- NH2/H-terminated AlN(10-10) (one NH2 on each surface Al, one H on each surface N), band of the Al-N stretch of NH2 bonded to Al (mixed with the motion of the slab's own bonds; 2 modes per cell) at the reacting site before the step N-H* + Hf(NEtMe)4 → N-Hf(NEtMe)3* + HNEtMe, 0.9 nm² cell: PBEsol (remark: not checked against measurements; rough, from few k-points) IR intensity per cell summed over both in-plane directions 19 km/mol
- RP Sr2TiO4, (001) film at 0% biaxial strain, space group I4/mmm: r2SCAN+rVV10 (remark: not checked against measurements) oxygen character of the valence-band-edge states 0.97, normalised weight w_Ti at the conduction band edge 0.95
- NF3 adsorbed on fluorinated monoclinic HfO2(001), with 7.6 bridging F per nm², coverage 0.95 per nm², intact: rev-vdW-DF2//r2SCAN+rVV10 (remark: not checked against measurements; one of several forms of this termination; the surface is metastable, as it has a lower form; at best metastable, as a reacted form is lower in r2SCAN+rVV10) adsorption energy (negative if bound) -0.35 eV
- gas-phase reaction HN(CH3)2 → CH3NCH2 + H2: ωB97M-V//PBE0-D3(BJ) (remark: this method missed its lab check on main-group barriers) activation enthalpy ΔH‡ at 298 K, one step 427.1 kJ mol⁻¹
- Ti impurity at the Sigma 3 (112) symmetric tilt boundary about [1-10] in bcc Mo, one solute atom per 0.73 nm²: r²SCAN (remark: only its sign was checked against measurements) Rice-Wang ΔW_sep per solute, most favorable free-surface site on either side of the fracture (< 0 embrittling) -0.13 eV, change in work of separation per area, solute in the most favourable surface site on either side of the fracture -0.03 J/m2
- amorphous InGaZnO4 of low density (5.24 g/cm³), O atom (bonded to 1 In and 2 Ga at 1.84 to 2.30 Å), defect-free, quenched sample 8: r2SCAN with semicore states (remark: such values missed their lab check; a learned potential made the glass) nuclear quadrupole coupling constant C_Q of ¹⁷O 5.13 MHz
- β-trisilicon tetranitride, Zr substituting for Si (Zr_{Si}), net spin 0 μB at charge 0 and 1 μB at charge -1: r²SCAN (remark: such energies were too low in their lab check) E_em for electron capture at q = 0 (vertical, if radiative) 0.37 eV, vertical optical transition energy for electron ionization at q = -1 2.07 eV, photon energy of vertical emission on hole capture at charge -1, if radiative 2.91 eV, optical ionization energy (vertical) for hole detrapping from charge 0 4.62 eV
- gaseous Si(nBu)F, name: butylfluorosilicon: ωB97M-V//ωB97X-D3(BJ) (remark: not checked against measurements) EA_adiab 0.34 eV
- amorphous Ga2O3, Ga atom (bonded to 5 O at 1.84 to 2.06 Å), defect-free, quenched sample 1: r²SCAN (remark: such values missed their lab check; a learned potential made the glass) ⁷¹Ga quadrupolar coupling constant C_Q 14.2 MHz, EFG asymmetry parameter η 0.47
- HCl-induced splitting of Ga(OH)2(H2O)-NHGa(OH)2(H2O) (GaN model cluster) at its Ga–N bond under aqueous conditions, 3 further explicit waters, etchant at 1 mol/L, its parts already together, a path on which the metal first binds the new group: r2SCAN-D4/SMD//B3LYP-D4 (remark: this method missed its lab check; the metal has fewer neighbors than in many solids, so may react far more easily than its film; the metal may hold too few waters; ωB97M-V's barriers on metals are below measured ones; forms with a further bridge, which can be much lower, were left out) overall free-energy barrier ΔG‡ (25 °C, largest climb from the reactants or any earlier minimum) 54.2 kJ mol⁻¹, base-10 logarithm of the per-bond Eyring rate in s⁻¹ at 25 °C and a pre-associated etchant concentration of 1 mol L⁻¹ 3.3
- thermal ALD of Rh on Rh(111) using sequential pulses of CpRh(cod), HI and H2, doses: 10 Pa for 2 s then 100 Pa for 10 s then 100 Pa for 10 s, with 5 s purges, cod: 1,5-cyclooctadiene: a mean-field microkinetic model on optB88-vdW//rev-vdW-DF2 (worse than guessing on published processes) (remark: this model missed its lab check; the model has no sink for the precursor's carbon, so any that stays limits growth; no growth of Rh; that may be false, as this functional puts deposition too far uphill) net Rh deposition per ALD cycle at 100 °C 0.00 atoms/nm²
- the gas-phase reaction Ta(CH3O)5 → Ta(CH3O)3(HCHO) + CH3OH: PBE0-D3(BJ) transition-state imaginary frequency, given as a positive number 1252 1/cm, transition-state C–H bond length for the bond being broken 1.48 Å, transition-state Ta–O bond length for the bond being broken 2.21 Å, TS O···H distance (bond formation) 1.225 Å
- reaction Ni(EtCp)2* → Ni(cyclo[C(CHCH3)CHCHCHCH])(EtCp)* + H* on Al/Ni-terminated NiAl(110) precovered with 12.2 Al per nm², 1.64 nm² cell: optB88-vdW//rev-vdW-DF2 (remark: the same calculation in rev-vdW-DF2 missed its lab check on clean surfaces' barriers) E_a from the adsorbed reactant 1.15 eV, transition-state energy relative to the gas-phase reactant -0.54 eV
- clean W(110), reaction Mo(NtBu)2(NMe2)2 → Mo(NtBu)2(NMe2)* + NMe2* (Mo(NtBu)2(NMe2)2 = bis(tert-butylimido)bis(dimethylamido)molybdenum), 1.48 nm² cell: optB88-vdW//r2SCAN+rVV10 (remark: r2SCAN+rVV10 missed its lab check on barriers; a higher saddle may lie on the way; the saddle may be that of another motion) E_TS − E_IS, with the adsorbed state as initial state (IS) 0.00 eV, transition-state level, with the zero of energy at the separated reactants -4.79 eV
- the reaction Al(CH3CH(CH2)CH3)2(acac)* → Al(CH3CH(CH2)CH3)2* + acac* on Al/Co-terminated CoAl(110), acac: acetylacetonate: r2SCAN+rVV10//rev-vdW-DF2 (remark: the same calculation in rev-vdW-DF2 missed its lab check; the program warned about an electronic state; DFT didn't follow the whole path; the slab's lower magnetic state isn't used) E_a from the adsorbed reactant 1.05 eV, transition-state energy relative to the gas-phase reactant -1.31 eV
- (2×2)-O/Ru(0001) (0.25 ML, hcp hollow), surface Ru atom (bonded to O and 9 Ru, and to 2 C and W of the adsorbate; 0.9 Å below the adsorbate-free surface's top heavy atom; one of 3 alike) beside intact adsorbed W(CO)6, coverage 0.99 per nm²: r2SCAN ΔSCF on r2SCAN+rVV10 geometries (remark: its lab check passed, but had no case like this; at best metastable, as a reacted form is lower) Fermi-referenced Ru 3d5/2 XPS binding energy calibrated to a single measured peak 280.16 eV, Ru 3d5/2 binding energy shift relative to the substrate peak 0.17 eV, Ru 3d5/2 XPS shift due to initial-state effects, measured from the substrate's own peak 0.21 eV, final-state contribution to the Ru 3d5/2 core-level shift relative to the substrate peak -0.04 eV